Simulation summary

Formula & Symmetry & Theory & Result \\
\hline
Cu2ZnF8 & P4/mcc & r2SCAN meta-GGA & electrons per atom (filled shells, Zn 3d) 9.9; band centre from the valence band top (filled shells, Zn 3d) -3.16 eV; electrons per atom (filled shells, Cu 3d) 8.8; band centre from the valence band top (filled shells, Cu 3d) -2.13 eV; electrons per atom (filled shells, F 2p) 5.6; band centre from the valence band top (filled shells, F 2p) -2.40 eV \\
CrHfGe & P-62m & r2SCAN meta-GGA & electrons per atom (filled shells, Hf 5d) 3.1; band centre from the Fermi level (filled shells, Hf 5d) -2.33 eV; electrons per atom (filled shells, Cr 3d) 5.1; band centre from the Fermi level (filled shells, Cr 3d) -1.82 eV; electrons per atom (filled shells, Ge 4s) 1.3; band centre from the Fermi level (filled shells, Ge 4s) -9.52 eV \\
MnCoP4O12 & C2/c & r2SCAN+U & electrons per atom (filled shells, O 2p) 5.0; band centre from the valence band top (filled shells, O 2p) -4.26 eV \\
LiNiPaSe3 & P21/m & r2SCAN meta-GGA & electrons per atom (filled shells, Ni 3d) 8.8; band centre from the valence band top (filled shells, Ni 3d) -1.61 eV; electrons per atom (filled shells, Pa 6d) 2.8; electrons per atom (filled shells, Pa 5f) 1.7; band centre from the valence band top (filled shells, Pa 5f) -1.75 eV; electrons per atom (filled shells, Se 4p) 4.5 \\
InAg5La12 & Immm & r2SCAN meta-GGA & electrons per atom (filled shells, In 5s) 1.2; band centre from the Fermi level (filled shells, In 5s) -5.39 eV; electrons per atom (filled shells, In 5p) 2.2; band centre from the Fermi level (filled shells, In 5p) -1.39 eV \\
Rb4AuOI & Cmcm & r2SCAN+rVV10 & electrons per atom (filled shells, Rb 4p) 6.0; band centre from the valence band top (filled shells, Rb 4p) -11.79 eV; electrons per atom (filled shells, Au 5d) 10; band centre from the valence band top (filled shells, Au 5d) -3.47 eV; electrons per atom (filled shells, O 2p) 5.4; band centre from the valence band top (filled shells, O 2p) -0.57 eV \\
Al4AuNi & P4/mmm & r2SCAN meta-GGA & electrons per atom (filled shells, Ni 3d) 8.9; band centre from the Fermi level (filled shells, Ni 3d) -2.43 eV; electrons per atom (filled shells, Au 5d) 9.5; band centre from the Fermi level (filled shells, Au 5d) -6.04 eV; electrons per atom (filled shells, Al 3p) 2.2; band centre from the Fermi level (filled shells, Al 3p) -3.61 eV \\
Ti2K3Cl9 & Cmc2_1 & r2SCAN+U+rVV10 & electrons per atom (filled shells, K 3p) 6.0; band centre from the valence band top (filled shells, K 3p) -13.40 eV; electrons per atom (filled shells, Ti 3d) 2.5; electrons per atom (filled shells, Cl 3p) 5.5; band centre from the valence band top (filled shells, Cl 3p) -3.32 eV \\
Al4Pd3IrLa2 & P-4m2 & r2SCAN meta-GGA & electrons per atom (filled shells, La 5d) 2.1; band centre from the Fermi level (filled shells, La 5d) -2.48 eV; electrons per atom (filled shells, La 4f) 0.2; band centre from the Fermi level (filled shells, La 4f) -2.03 eV; electrons per atom (filled shells, Ir 5d) 8.2; band centre from the Fermi level (filled shells, Ir 5d) -2.90 eV \\
Ga2NiY & Cmmm & r2SCAN meta-GGA & electrons per atom (filled shells, Ga 4p) 2.4; band centre from the Fermi level (filled shells, Ga 4p) -2.83 eV \\
FeMg2Y2 & I4/mmm & r2SCAN meta-GGA & electrons per atom (filled shells, Y 4d) 2.4; band centre from the Fermi level (filled shells, Y 4d) -1.42 eV; electrons per atom (filled shells, Fe 3d) 6.7; band centre from the Fermi level (filled shells, Fe 3d) -2.16 eV \\
InSrGe & C2/m & r2SCAN meta-GGA & electrons per atom (filled shells, Ge 4p) 3.4; band centre from the Fermi level (filled shells, Ge 4p) -2.60 eV \\
Sr3Ba3Sb2P4 & P-62m & r2SCAN+rVV10 & electrons per atom (filled shells, Ba 5p) 6.0; band centre from the valence band top (filled shells, Ba 5p) -13.52 eV; electrons per atom (filled shells, Sb 5s) 1.8; band centre from the valence band top (filled shells, Sb 5s) -8.56 eV; electrons per atom (filled shells, Sb 5p) 4.4; band centre from the valence band top (filled shells, Sb 5p) -1.65 eV \\
Pd2AgS4 & Fd-3m & r2SCAN meta-GGA & electrons per atom (filled shells, Ag 4d) 9.7; band centre from the Fermi level (filled shells, Ag 4d) -4.41 eV; electrons per atom (filled shells, Pd 4d) 8.6; band centre from the Fermi level (filled shells, Pd 4d) -4.38 eV; electrons per atom (filled shells, S 3p) 4.5; band centre from the Fermi level (filled shells, S 3p) -4.14 eV \\
Gd3NiPdAgIn3 & P-6 & r2SCAN meta-GGA & electrons per atom (filled shells, Pd 4d) 9.2; band centre from the Fermi level (filled shells, Pd 4d) -3.51 eV; electrons per atom (filled shells, Ag 4d) 9.7; band centre from the Fermi level (filled shells, Ag 4d) -5.40 eV; electrons per atom (filled shells, In 5s) 1.2; band centre from the Fermi level (filled shells, In 5s) -5.75 eV \\
Al2Zn3Pd4 & C2/m & r2SCAN meta-GGA & electrons per atom (filled shells, Pd 4d) 9.4; band centre from the Fermi level (filled shells, Pd 4d) -3.82 eV; electrons per atom (filled shells, Zn 3d) 10; band centre from the Fermi level (filled shells, Zn 3d) -7.81 eV; electrons per atom (filled shells, Al 3p) 2.6; band centre from the Fermi level (filled shells, Al 3p) -4.15 eV \\
C10H11ClN3O4P & P-1 & r2SCAN+rVV10 & electrons per atom (filled shells, O 2p) 4.6; band centre from the valence band top (filled shells, O 2p) -3.87 eV; electrons per atom (filled shells, N 2p) 3.3; band centre from the valence band top (filled shells, N 2p) -5.94 eV; electrons per atom (filled shells, Cl 3p) 5.1; band centre from the valence band top (filled shells, Cl 3p) -3.41 eV \\
Ru2NbSn & I4/mmm & r2SCAN meta-GGA & electrons per atom (filled shells, Sn 5p) 2.7; band centre from the Fermi level (filled shells, Sn 5p) -4.79 eV \\
C11H9CuIN3O & P-1 & r2SCAN+rVV10 & electrons per atom (filled shells, Cu 3d) 9.8; band centre from the valence band top (filled shells, Cu 3d) -1.11 eV; electrons per atom (filled shells, C 2p) 2.5; band centre from the valence band top (filled shells, C 2p) -6.22 eV; electrons per atom (filled shells, O 2p) 4.4; band centre from the valence band top (filled shells, O 2p) -6.23 eV \\
C13H6F5N & P-1 & r2SCAN+rVV10 & electrons per atom (filled shells, C 2p) 2.6; band centre from the valence band top (filled shells, C 2p) -5.23 eV; electrons per atom (filled shells, H 1s) 0.7; band centre from the valence band top (filled shells, H 1s) -5.70 eV; electrons per atom (filled shells, N 2p) 3.6; band centre from the valence band top (filled shells, N 2p) -3.10 eV \\
Ir6Ru2Fe & C2/m & r2SCAN meta-GGA & electrons per atom (filled shells, Fe 3d) 6.5; band centre from the Fermi level (filled shells, Fe 3d) -3.45 eV; electrons per atom (filled shells, Ru 4d) 7.2; band centre from the Fermi level (filled shells, Ru 4d) -3.25 eV; electrons per atom (filled shells, Ir 5d) 7.8; band centre from the Fermi level (filled shells, Ir 5d) -3.86 eV \\
NiK4F6 & R-3c & r2SCAN+U & electrons per atom (filled shells, K 3p) 6.0; band centre from the valence band top (filled shells, K 3p) -10.77 eV; electrons per atom (filled shells, Ni 3d) 8.2; band centre from the valence band top (filled shells, Ni 3d) -1.43 eV; electrons per atom (filled shells, F 2p) 5.8; band centre from the valence band top (filled shells, F 2p) -1.98 eV \\
La2Rh4BiAs3 & P-4m2 & r2SCAN meta-GGA & electrons per atom (filled shells, Bi 6s) 1.7; band centre from the Fermi level (filled shells, Bi 6s) -11.49 eV; electrons per atom (filled shells, Bi 6p) 3.0; band centre from the Fermi level (filled shells, Bi 6p) -4.05 eV; electrons per atom (filled shells, As 4s) 1.6; band centre from the Fermi level (filled shells, As 4s) -11.75 eV \\
AuCaBaSb & F-43m & r2SCAN+rVV10 & electrons per atom (filled shells, Sb 5p) 4.8; band centre from the valence band top (filled shells, Sb 5p) -1.59 eV \\
SnMg2K4Ge & Amm2 & r2SCAN meta-GGA & electrons per atom (filled shells, K 3p) 6.0; band centre from the valence band top (filled shells, K 3p) -15.21 eV; electrons per atom (filled shells, Sn 5s) 1.7; band centre from the valence band top (filled shells, Sn 5s) -6.53 eV; electrons per atom (filled shells, Sn 5p) 4.1; band centre from the valence band top (filled shells, Sn 5p) -0.90 eV \\
Ca2SbS & R-3m & r2SCAN+rVV10 & electrons per atom (filled shells, Sb 5s) 1.8; band centre from the Fermi level (filled shells, Sb 5s) -8.72 eV; electrons per atom (filled shells, Sb 5p) 4.4; band centre from the Fermi level (filled shells, Sb 5p) -1.74 eV; electrons per atom (filled shells, S 3p) 5.4; band centre from the Fermi level (filled shells, S 3p) -3.63 eV \\
Nb3C2 & R-3c & r2SCAN meta-GGA & electrons per atom (filled shells, Nb 4d) 4.0; band centre from the Fermi level (filled shells, Nb 4d) -3.19 eV; electrons per atom (filled shells, C 2p) 3.2; band centre from the Fermi level (filled shells, C 2p) -4.30 eV \\
Cs3HgSn4 & Pmmn & r2SCAN meta-GGA & electrons per atom (filled shells, Cs 5p) 6.0; band centre from the Fermi level (filled shells, Cs 5p) -10.55 eV; electrons per atom (filled shells, Hg 5d) 9.9; band centre from the Fermi level (filled shells, Hg 5d) -8.05 eV; electrons per atom (filled shells, Sn 5s) 1.7; band centre from the Fermi level (filled shells, Sn 5s) -7.15 eV \\
Ru2VGe & P4/mmm & r2SCAN meta-GGA & electrons per atom (filled shells, Ge 4p) 2.7; band centre from the Fermi level (filled shells, Ge 4p) -4.97 eV \\
Bi4GaSr2 & I4/mmm & r2SCAN+rVV10 & electrons per atom (filled shells, Ga 4s) 1.8; band centre from the Fermi level (filled shells, Ga 4s) -5.41 eV; electrons per atom (filled shells, Ga 4p) 1.8; electrons per atom (filled shells, Bi 6s) 1.8; band centre from the Fermi level (filled shells, Bi 6s) -10.73 eV; electrons per atom (filled shells, Bi 6p) 3.6 \\
brownmillerite Fe2Ca2O5 & - & r2SCAN+U & electrons per atom (filled shells, Fe 3d) 5.7; band centre from the valence band top (filled shells, Fe 3d) -5.83 eV; electrons per atom (filled shells, O 2p) 5.3; band centre from the valence band top (filled shells, O 2p) -2.98 eV \\
Pt4Pd7W & P-1 & r2SCAN meta-GGA & electrons per atom (filled shells, W 5d) 4.6; band centre from the Fermi level (filled shells, W 5d) -3.73 eV; electrons per atom (filled shells, Pd 4d) 9.2; band centre from the Fermi level (filled shells, Pd 4d) -2.93 eV; electrons per atom (filled shells, Pt 5d) 8.9; band centre from the Fermi level (filled shells, Pt 5d) -3.33 eV \\